{"compound": "antifluorite Rb2Te", "space_group": "Fm-3m", "method": "r2SCAN", "calculated smallest direct band-gap energy E_g,dir [eV]": 2.49}
{"compound": "CaFe2O4-type strontium scandate", "method": "PBEsol", "ΔH_f [eV/atom]": -3.4}
{"compound": "YIrGe", "space_group": "Pnma", "system": "(201) surface", "method": "r²SCAN+rVV10", "E_surf [J/m²]": 1.8}
{"compound": "Ni8MnMg3", "space_group": "#160", "system": "(0001) slab, slab: large", "method": "r2SCAN", "r²SCAN adsorption energy of S [eV]": -2.56}